compound  space group  system  method  remark  surface energy [J/m²]
MoSi2-type Au2Al  I4/mmm  (211) surface  DFT-PBEsol  -  1.11
(102) N2RuZn surface  I-42d, tetragonal  -  DFT-r2SCAN  -  1.21
(111) B4Nb4ReW surface  P4/m, tetragonal  -  DFT-r2SCAN  -  3.48
(112) Be9Cu2Pt surface  P-4m2, tetragonal  -  DFT-r2SCAN  -  2.36
(0001) Hg surface  R-3m, rhombohedral  -  DFT-r2SCAN  -  0.33
(221) IrPt2Zr surface  P4/mmm, tetragonal  -  DFT-r2SCAN  -  2.47
WO3  Pnma  (010) surface  DFT-r2SCAN  -  0.07
Al5Si18C20PN4  P1  (1-21) surface  DFT-r2SCAN  may be polar  3.40
(010) C4Th3U surface  Cmmm, orthorhombic  -  DFT-r2SCAN  -  0.99
(113) AgAu13Cu8Pd2 surface  Cmmm, orthorhombic  -  DFT-r2SCAN  -  1.16
(110) Tc2V3 surface  I4/mmm, tetragonal  -  DFT-r2SCAN  -  3.19
(01-13) C2MgN3Ti4 surface  P3m1, trigonal  -  DFT-r2SCAN  -  1.46
(001) Au6CdPd surface  I4/mmm, tetragonal  -  DFT-r2SCAN  -  0.94
(10-12) CsNbTe2 surface  P6_3/mmc, hexagonal  -  DFT-r2SCAN  -  0.21
(20-21) K3Sc4Te8 surface  P6_3/mmc, hexagonal  -  r2SCAN+rVV10  perhaps lowered by a distortion  0.49
(110) Ti3P-type Nb3Si surface  P4_2/n, tetragonal  -  DFT-r2SCAN  -  2.19